Crystal; Symmetry; Functional; Formation energy per atom [eV atom⁻¹]
Zr6In4C3H2; P-3m1, No. 164; DFT-r2SCAN; -0.73
Bi2CdS4; Fd-3m, No. 227; r2SCAN+rVV10; -0.51